Calculated properties

monoclinic AlCu2Ca2 (C2/c) by r2SCAN => unscreened intraband plasma energy 3.87 eV, minimum unscreened plasma energy over polarizations 3.08 eV, lowest plasmon excitation energy 11.53 eV, negative of the ratio of the real to the imaginary part of the permittivity at 633 nm 1.0, solar absorptance αs (opaque) 29 %, visible transmittance T_vis at a film thickness of 10 nm 37 %
Sr3Mg2Al7 (R-3m) by r2SCAN => unscreened intraband plasma energy 4.61 eV, minimum unscreened plasma energy over polarizations 3.85 eV, lowest plasmon excitation energy 12.36 eV, negative of the ratio of the real to the imaginary part of the permittivity at 633 nm 0.29, solar absorptance αs (opaque) 34 %, visible transmittance T_vis at a film thickness of 10 nm 19 %
monoclinic TiTeSe (C2/m) by r2SCAN+rVV10 => unscreened intraband plasma energy 1.85 eV, minimum unscreened plasma energy over polarizations 0.76 eV, lowest plasmon excitation energy 6.48 eV, solar absorptance αs (opaque) 56 %, visible transmittance T_vis at a film thickness of 10 nm 50 %, spectral width of the indefinite-permittivity range 0.00 eV
Pd3Cu2Au7 (Fmmm) by r2SCAN => unscreened intraband plasma energy 6.95 eV, minimum unscreened plasma energy over polarizations 6.70 eV, negative of the ratio of the real to the imaginary part of the permittivity at 633 nm 0.50, solar absorptance αs (opaque) 32 %, visible transmittance T_vis at a film thickness of 10 nm 32 %, spectral width of the indefinite-permittivity range 0.00 eV
cubic FeCoNi4S8 (F-43m) by r2SCAN => unscreened intraband plasma energy 2.33 eV, lowest plasmon excitation energy 21.45 eV, solar absorptance αs (opaque) 53 %, visible transmittance T_vis at a film thickness of 10 nm 27 %, absorptive part ε2 of the interband dielectric function averaged from 800 to 2500 nm 19
PdCuZnIn (F-43m) by r2SCAN => unscreened intraband plasma energy 8.80 eV, lowest plasmon excitation energy 12.35 eV, negative of the ratio of the real to the imaginary part of the permittivity at 633 nm 4.7, solar absorptance αs (opaque) 23 %, visible transmittance T_vis at a film thickness of 10 nm 57 %, absorptive part ε2 of the interband dielectric function averaged from 800 to 2500 nm 0.83
orthorhombic Al2Nb (Cmmm) by r2SCAN => unscreened intraband plasma energy 4.21 eV, minimum unscreened plasma energy over polarizations 4.14 eV, lowest plasmon excitation energy 17.80 eV, solar absorptance αs (opaque) 46 %, visible transmittance T_vis at a film thickness of 10 nm 29 %, spectral width of the indefinite-permittivity range 0.00 eV
ScZr4N (C2/c) by r2SCAN => unscreened intraband plasma energy 2.02 eV, minimum unscreened plasma energy over polarizations 1.68 eV, lowest plasmon excitation energy 15.63 eV, solar absorptance αs (opaque) 44 %, visible transmittance T_vis at a film thickness of 10 nm 23 %, spectral width of the indefinite-permittivity range 0.00 eV
BaAu4In6 (P-6m2) by r2SCAN => unscreened intraband plasma energy 4.70 eV, minimum unscreened plasma energy over polarizations 4.13 eV, lowest plasmon excitation energy 10.47 eV, negative of the ratio of the real to the imaginary part of the permittivity at 633 nm 0.87, solar absorptance αs (opaque) 25 %, visible transmittance T_vis at a film thickness of 10 nm 22 %
orthorhombic Zn2CuMg2 (Cmc21) by r2SCAN => unscreened intraband plasma energy 5.82 eV, minimum unscreened plasma energy over polarizations 3.90 eV, lowest plasmon excitation energy 12.14 eV, negative of the ratio of the real to the imaginary part of the permittivity at 633 nm 1.2, solar absorptance αs (opaque) 22 %, visible transmittance T_vis at a film thickness of 10 nm 17 %
BaMgInSn2 (I-4m2) by r2SCAN => unscreened intraband plasma energy 3.96 eV, minimum unscreened plasma energy over polarizations 2.97 eV, lowest plasmon excitation energy 10.95 eV, solar absorptance αs (opaque) 46 %, visible transmittance T_vis at a film thickness of 10 nm 19 %, spectral width of the indefinite-permittivity range 0.00 eV
Ca3MgIn12 (P4/mmm) by r2SCAN => unscreened intraband plasma energy 6.52 eV, minimum unscreened plasma energy over polarizations 5.46 eV, lowest plasmon excitation energy 11.47 eV, negative of the ratio of the real to the imaginary part of the permittivity at 633 nm 1.9, solar absorptance αs (opaque) 16 %, visible transmittance T_vis at a film thickness of 10 nm 20 %